Computed values

(benzene)(1,3-cyclohexadiene)ruthenium adsorbed on α-cristobalite SiO2(101) with 4.9 single silanols per nm² (coverage 0.61 per nm², intact) was studied in rev-vdW-DF2//r²SCAN+rVV10 (remark: the same calculation in r2SCAN+rVV10 missed its lab check), where its adsorption energy, negative when adsorption is favourable equals -0.70 eV.

the (CH3)2NNH2 adsorbate on the N/Ti-terminated TiN(100) facet was studied in r²SCAN+rVV10//rev-vdW-DF2 (remark: the same calculation in rev-vdW-DF2 missed its lab check), where its surface binding energy of the adsorbate, E_b (negative if bound) equals -1.30 eV and its energy of formation from CH4(g), NH3(g) and H2(g) equals 2.45 eV.

SiH3I on Si-terminated tetragonal WSi2(112) was studied in RPBE//rev-vdW-DF2 (remark: the same calculation in rev-vdW-DF2 missed its lab check), where its surface binding energy of the adsorbate, E_b (negative if bound) equals 0.12 eV and its energy of formation from SiH4(g), HI(g) and H2(g) equals -0.49 eV.

Within r²SCAN+rVV10, 1,3-dimethylimidazol-2-ylidene adsorbed on bare Ru(0001) (coverage 0.99 per nm², intact) (remark: this method missed its lab check) is found to have an adsorption energy, negative when adsorption is favourable of -3.11 eV.